First-principles data

With DFT-r2SCAN, we obtain for LiHf₂Ti₄C₃S₆ [C2/m] a ΔEf of -1.35 eV/atom.
With r2SCAN+rVV10, we obtain for Cs₂RbBi₂Ta₃O₁₂ [Cm] a ΔEf of -2.44 eV/atom.
With DFT-r2SCAN, we obtain for CdAs₂ [I4₁22] a ΔEf of -0.15 eV/atom. When CdAs2 (I4122) is measured, the formation enthalpy is -17.5 kJ/mol, or -0.0605 eV/atom (tetragonal, 298 K).
With DFT-r2SCAN, we obtain for Ir₄Cu₂Ga₉ [Cm] (spin polarisation off) a ΔEf of -0.38 eV/atom.
Calculations on Ag₈In₈SbTe₇S₇I [P1] with HSEsol yield a ΔEf of -0.39 eV/atom.
Calculations on CeHfN₂ [R-3m] with DFT-r2SCAN yield a ΔEf of -1.88 eV/atom.
Calculations on Y7Cu16ZnO32 [P1] with DFT-HSE06 yield a ΔEf of -1.58 eV/atom.
With DFT-r2SCAN, we obtain for V₂B₅ [P6/mmm] a ΔEf of -0.61 eV/atom.
With r2SCAN+rVV10, we obtain for Cu₂CdSiS₄ [Pc] a ΔEf of -0.63 eV/atom.
Calculations on Heusler Ru₂TaAl [Fm-3m] with DFT-r2SCAN yield a ΔEf of -0.83 eV/atom.
With r2SCAN+U+rVV10, we obtain for NiReSbO₇ [P-3] a ΔEf of -1.61 eV/atom.
With DFT-r2SCAN, we obtain for SiO₂ [P-1] a ΔEf of -3.00 eV/atom. In the lab, SiO2 (alpha quartz, P3121) shows a formation enthalpy of -910.7 kJ/mol (single crystal, 298.15 K).
With r2SCAN+rVV10, we obtain for Zn₂Sb₆Te₄Se₅S₂ [P-3m1] a ΔEf of -0.33 eV/atom.
Calculations on PtSbTe₄ [P2/m] with r2SCAN+rVV10 yield a ΔEf of -0.21 eV/atom.
Calculations on CaTe [F-43m] with r2SCAN+rVV10 yield a ΔEf of -1.60 eV/atom. Experiment gives CaTe (B1, Fm-3m) a formation enthalpy of -263.6 kJ/mol (298.15 K).
Calculations on Cu₂Mg₂PH₄Cl₇ [Pc] with DFT-r2SCAN yield a ΔEf of -1.04 eV/atom.
With DFT-r2SCAN, we obtain for Mg₃BeTe₄ [Pmn2₁] a ΔEf of -0.89 eV/atom.
Calculations on ScZrRh₂SbTe [P-4m2] with r2SCAN+rVV10 yield a ΔEf of -1.16 eV/atom.
With DFT-r2SCAN, we obtain for Si [P2/m] a ΔEf of 0.10 eV/atom.
With r2SCAN+rVV10, we obtain for TlBa6Ru2Nb3O18 [P-3m1] a ΔEf of -2.70 eV/atom.
With DFT-r2SCAN, we obtain for Nd2Zr2O7 [Fd-3m] a ΔEf of -3.76 eV/atom. Measurements on Nd2Zr2O7 (Fd-3m) find a formation enthalpy of -4122 kJ/mol (298 K).
Calculations on Sb(SeO₃)F₃ [P-1] with vdW-DF-cx yield a ΔEf of -1.54 eV/atom.
With DFT-r2SCAN, we obtain for Sr15Ag4O24 [P2] a ΔEf of -2.11 eV/atom.
With r2SCAN+rVV10, we obtain for ThW₆Se₆S₂ [R-3] a ΔEf of -0.69 eV/atom.
Calculations on Co16Al14SiB [Amm2] with DFT-r2SCAN yield a ΔEf of -0.47 eV/atom.
Calculations on GaCrS₃ [P31c] with r2SCAN+rVV10 yield a ΔEf of -0.92 eV/atom.
With DFT-r2SCAN, we obtain for Ti5CN3 [R3m] a ΔEf of -1.55 eV/atom.
With DFT-r2SCAN, we obtain for Hf5PdGe2 [Cmcm] a ΔEf of -0.60 eV/atom.
With r2SCAN+rVV10, we obtain for MgHg₁₀TcSe₄S₈ [P1] a ΔEf of -0.26 eV/atom.
Calculations on Ti3Si2B2 [P-6m2] with DFT-r2SCAN yield a ΔEf of -0.76 eV/atom.
With DFT-r2SCAN, we obtain for GdHO [Pnma] a ΔEf of -2.40 eV/atom.
With DFT-r2SCAN, we obtain for LiCuMg₂Te₃ [Cmcm] a ΔEf of -0.80 eV/atom.